amorphous InGaZnO4 of low density (4.75 g/cm³), O atom (bonded to 3 In; 3.22 Å from the defect) at interstitial H (charge +1; as a hydroxyl; nearest metals In at 2.8 Å, In at 2.8 Å, Ga at 2.8 Å, In at 2.9 Å and Ga at 2.9 Å)
functional: DFT-r2SCAN
remark: such values missed their lab check; a learned potential made the glass
C_Q (e²qQ/h) of ¹⁷O: 5.86 MHz
η (EFG): 0.19

reaction cyclo[C(CH₂CH₃)CH₂CH₂CH₂CH₂]* → cyclo[C(CH₂CH₃)CH₂CH₂CH₂CH]* + H* on Si-terminated NiSi₂(111)
functional: harmonic transition-state theory on RPBE//rev-vdW-DF2
log10 of the rate constant of the forward reaction in s⁻¹ at 200 °C: -0.4
log10 of the rate constant of the forward reaction in s⁻¹ at 300 °C: 2.0
log10 of the rate constant of the forward reaction in s⁻¹ at 400 °C: 3.8
log10 of the backward rate constant in site⁻¹ s⁻¹ at 300 °C and unit coverages: 5.6

Mg at the Σ17 (530)[001] symmetric tilt grain boundary in bcc Mo, substituting for Mo 0.5 Å from the boundary plane, one solute atom per 0.87 nm²
functional: DFT-r2SCAN
remark: this method missed its lab check
segregation energy relative to a substitutional site in bulk Mo (negative = favorable segregation): -0.09 eV

oxygen adatom on the (111) face of iridium with a pre-existing adlayer of 1.9 2,4-pentanedionate ligands per nm², 1.61 nm² cell, acac: acetylacetonate
functional: r2SCAN+rVV10//rev-vdW-DF2
remark: the same calculation in rev-vdW-DF2 missed its lab check on clean surfaces; the clean surface's cell may differ in width
change in E_ads with respect to the pristine surface (positive = less strongly bound): 0.02 eV